First-principles data

compound; space group; system; functional; remark; result; experiment
tetragonal NiRhMg₄; I422; -; DFT-r2SCAN; -; "lattice parameter a 6.170 Å; c-axis lattice parameter 5.543 Å; volumetric mass density 4.073 g/cm³; mean NN distance 2.652 Å; smallest interatomic separation 2.652 Å"; -
monoclinic ZnTa₂BrCl₅; Cm; -; r2SCAN+D3(BJ); -; mixing energy relative to Ta₂ZnBr₆ and Ta₂ZnCl₆ in the C2/m structure 6.046 meV per atom; -
orthorhombic CoTaSi; Pnma; Hf-on-Ta substitution, site fraction 1/8; DFT-HSE06; -; density of states within about 0.4 eV of the Fermi energy 0.237 states/eV per atom; -
tetragonal Ba₄P₂S; I4₁/amd; neutral F in an interstitial position, simulation box of 28 atoms; MVS; doubtful: differences from other cells or methods may come from unequal k-meshes, smearings or other settings; maximum site-projected spin moment 0.079 Bohr magnetons; -
triclinic Zr₂I₂BrCl; P1; -; r2SCAN+D3(BJ); doubtful; average electron effective mass 0.90 m_e; -
orthorhombic Zn₂MgSe₂Te; Cmc2₁; -; DFT (LDA); -; volume per atom 24.7 Å³/atom; -
orthorhombic Ga₂CuAu₃; Pmmn; -; DFT-PBEsol; -; bulk modulus 131 GPa; -
tetragonal Co₈Ta₃Ti; P4̄m2; neutral Ta monovacancy (next to 12 Co and 4 Ta), 24-atom cell, chemical potentials of the pure elements; DFT-r2SCAN; -; defect formation energy 2.39 eV; -
(112̄0) rhombohedral CuCoLa₂O₆ surface; R3̄; 10.9-Å-thick slab; BEEF-vdW; doubtful: it includes the strain energy of another functional's geometry; surface energy 0.90 J m⁻²; -
(010) monoclinic Al₂CoSi₂ surface; C2/m; 3.7-Å-thick slab; DFT-r2SCAN; -; density of states within about 0.2 eV of the Fermi energy 0.566 states/eV per atom; -
tetragonal Ru₂SrSiP; I4mm; neutral O in an interstitial position, simulation box of 25 atoms; DFT-r2SCAN; -; max. displacement of host atoms 0.222 Å; -
(010) monoclinic Zn₃Mg₂S₄Se surface; Cm; 7.8-Å-thick slab; OFR2; -; VBM depth below vacuum 6.08 eV; -
edgarite (Nb3FeS6); P6322; neutral H interstitial, 40-atom cell; DFT-PBEsol; -; "density of states within about 0.4 eV of the Fermi energy 0.389 states/eV per atom; near-EF spin polarization 2.00 %; M_tot per cell 2.162 Bohr magnetons; maximum site-projected spin moment 0.508 Bohr magnetons"; -
orthorhombic CrMn₄Ta; Amm2; -; DFT-PBEsol; -; "volumetric mass density 10.52 g/cm³; mean NN distance 2.409 Å; lattice parameter a 2.927 Å; unit cell dimension b 4.051 Å; c-axis lattice parameter 12.05 Å; mean nearest-neighbour (NN) distance of chromium for a coordination number of 8 2.456 Å"; -
MgTi3C; Pm-3m; Pb substituting for Mg, 1 in 7; DFT-PBEsol; -; ΔE_sub -1.25 eV; -
(001) α-cristobalite SiO₂ surface; -; 7.0-Å-thick slab; r2SCAN-L; -; E_vac − E_CBM 4.20 eV; SiO2 (phase not stated): electron affinity 0.9 eV
Hf2TaS4Se2; C2/m; sheet, 4 layers; vdW-DF-cx; -; work function φ 5.28 eV; -
monoclinic Fe₂ScYCGe₂; Cm; neutral native Y interstitial, simulation box of 28 atoms; DFT (LDA); -; density of states within about 0.4 eV of the Fermi energy 0.590 states/eV per atom; -
orthorhombic Al₄NiPt₃Sr₂; C222; Hf-on-Sr substitution, site fraction 1/6; DFT-PBEsol; -; ΔE_sub 0.96 eV; -
(101) tetragonal AlPt₅ surface; P4/mmm; 10.8-Å-thick slab; MGGAC; -; work function φ 5.18 eV; -
hexagonal Ni₆CaAs₄; P6̄m2; -; rMS-RPBEl; -; density of states within about 0.4 eV of the Fermi energy 0.577 states/eV per atom; -
monoclinic In₂Ni₄Ti₃ZrSb₂; C2; -; DFT-PBEsol; doubtful; directionally averaged hole effective mass (harmonic mean) 0.909 m_e; -
Cd4ZnS5; Imm2; (100) surface, 8.1 Å film; DFT-r2SCAN; -; computed lowest direct bandgap 2.211 eV; -
CoCu3; P-6m2; (11-20) surface, 6.2 Å film; DFT-r2SCAN; -; work function φ 4.43 eV; -